First-principles data

At the DFT-PBE level, ErCoSn (space group Pnma) shows a formation energy per atom of -0.49 eV/atom.

According to DFT-PBEsol, Pb$_{3}$Nb$_{2}$SnO$_{9}$ (space group #99) has a density of 8.233 g/cm3, an average nearest-neighbour interatomic distance of 2.113 Å, a lattice parameter a of 3.991 Å, a unit-cell parameter c of 13.55 Å and a d$_{avg}$ (Nb site to first-shell neighbours) of 1.993 Å.

According to SevenNet-l3i5 (machine-learned potential), a 2D form of NbSeTe (remark: without LO-TO splitting) has a highest-frequency Γ mode without LO–TO splitting of 251 cm^-1.

According to DFT (LDA), ordered Hf$_{0.25}$Zr$_{0.5}$Ti$_{0.25}$N (space group #25) has an electronic density of states near the Fermi level (within about 0.2 eV) of 0.348 states/eV per atom.

According to BLYP, half-Heusler yttrium palladium bismuthide (+3% uniaxial strain parallel to [110]) has a mean atomic volume of 27.1 A^3/atom.

According to vdW-DF-cx, CuV2S4 (space group Fd-3m) (at 3 GPa) (remark: doubtful: the run may have ended in a false, metastable or unconverged electronic or spin state) has a magnetization M of 0.33 μB/atom.

According to MACE-MPA-0+D3(BJ) (machine-learned potential), Sr$_{2}$OI$_{2}$ (space group #65) (remark: without LO-TO splitting) has a highest-frequency Γ mode without LO–TO splitting of 341 cm^-1.

At the DFT-PBEsol level, WTiRu$_{2}$O$_{8}$ (space group #10) (+1.5% uniaxial strain parallel to [001]) shows a mean atomic volume of 10.6 A^3/atom.

At the DFT (LDA) level, ordered GaAl$_{0.5}$In$_{0.5}$O$_{3}$ (space group #146) (biaxially strained by -2% in the (0001) plane) shows a calculated E$_{g}$ of 2.50 eV.

At the RPBE level, FeNiO$_{2}$ (space group #12) (+0.5% uniaxial strain parallel to [010]) shows a magnetization M of 0.00 μB/atom.

According to DFT-PBE, InAlGe (space group #194) (at a pressure of 8 GPa) (remark: doubtful) has an electronic density of states near the Fermi level (within about 0.2 eV) of 0.487 states/eV per atom.

At the GW (G0W0@PBEsol) level, ordered InGa$_{0.5}$Al$_{0.5}$O$_{3}$ (space group #146) (+2% uniaxial strain parallel to [0001]) shows a calculated E$_{g}$ of 3.76 eV.